{"formula": "trigonal HfZrVN3", "sg": "#164", "case": "P-3m1-type order, 0% pairs of dissimilar atoms", "xc": "LDA", "remark": "doubtful", "total energy with respect to the P3m1-ordered phase [meV/atom]": 2.618}
{"formula": "orthorhombic Pt2GeSi", "sg": "#31", "case": "(001) in-plane biaxial strain of +3%, no out-of-plane cell relaxation", "xc": "GGA-PBE", "density of states within about 0.2 eV of the Fermi energy [states/eV per atom]": 0.273, "strain energy [meV/atom]": 27.52, "half-trace of the in-plane stress tensor (compression negative) [GPa]": 8.452}
{"formula": "Sn2PNCl2", "case": "2D slab", "xc": "HSE06@PBE", "remark": "doubtful", "ionization energy [eV]": 6.26}
{"formula": "monoclinic zinc tin trioxide", "sg": "#13", "case": "(001) biaxial strain, ε = -1%", "xc": "GGA-PBE", "lattice parameter a [Å]": 7.893, "cell length b [Å]": 5.245, "c [Å]": 5.581, "theoretical density [g/cm³]": 6.672, "avg. NN distance rNN [Å]": 2.021, "minimum first-shell distance around Zn [Å]": 1.996}